Compound, Symmetry, Case, Theory, Remark, γ_surf [J m-2]
Nb4N5 (110), "I4/m, #87", 9.7 Å slab, PET-OMat-S (machine-learned potential), -, 1.95
AlGa3BAs5 (010), "Cm, #8", 5.8 Å slab, mBEEF, doubtful: it includes the strain energy of another functional's geometry, 0.73
Ga5Co6Hf (010), "Cmmm, #65", 12.2 Å slab, HISS, doubtful: it includes the strain energy of another functional's geometry, 0.45
SnSi4C2Ge3 (100), "Imm2, #44", 3.5 Å slab, GGA-PBEsol, -, 0.83
NiPdCo3 (11-20), "R3m, #160", 6.4 Å slab, r²SCAN, doubtful: it includes the strain energy of another functional's geometry, 2.01
HgCd3SeTe3 (010), "Cm, #8", 4.5 Å slab, r²SCAN, -, 0.20
MnMgRbCl6 (100), "C2, #5", 13.0 Å slab, HSE, -, 0.12
PdZn3, Pm-3m, "(111) surface, 4.4 Å film", r²SCAN, -, 1.00
MgSc2Sn2, P4/mbm, "(100) surface, 3.7 Å film", r2SCAN+rVV10, -, 1.32
SrGaAlS4, P4/nbm, "(100) surface, 11.0 Å film", PBEsol+D3(BJ), doubtful: it includes the strain energy of another functional's geometry, 0.51
Al2Fe3 (010), "Fdd2, #43", 9.2 Å slab, r²SCAN, doubtful: it includes the strain energy of another functional's geometry, 2.07
V4N3 (100), "I4/mmm, #139", 4.0 Å slab, r²SCAN, -, 1.34
Al4Ru5Cr (110), "P4/mmm, #123", 8.4 Å slab, GGA-PBEsol, -, 2.61
Cu3Si, Pm-3m, "(111) surface, 6.2 Å film", LDA, doubtful: it includes the strain energy of another functional's geometry, 1.45
La3PdGe3, Imm2, "(010) surface, 10.8 Å film", GGA-PBEsol, -, 1.31
full-Heusler SnNi2Zr (110), -, 11.0 Å slab, SevenNet-l3i5 (machine-learned potential), -, 1.24
PtCaAs (11-20), "P-6m2, #187", 8.4 Å slab, r²SCAN, -, 1.03
Ba2PtSi, R3m, "(11-20) surface, 8.6 Å film", GGA-PBEsol, -, 0.61
FeLaBaO4 (100), "I4mm, #107", 3.8 Å slab, SevenNet-0 (machine-learned potential), -, 0.61
MnRu2As, Fm-3m, "(110) surface, 6.3 Å film", GGA-PBEsol, -, 1.68
Au2Sb (0001), "P63/mmc, #194", 8.6 Å slab, LDA, doubtful: it includes the strain energy of another functional's geometry, 1.58
AlMoTaTi (110), "P4mm, #99", 9.2 Å slab, GGA-PBEsol, -, 2.38
LaMg4Ba3 (110), "P4/mmm, #123", 8.8 Å slab, PET-OMAD-S (machine-learned potential), -, 0.38
Ta3W2Mo3, Immm, "(010) surface, 4.5 Å film", EAM (force field), -, 2.22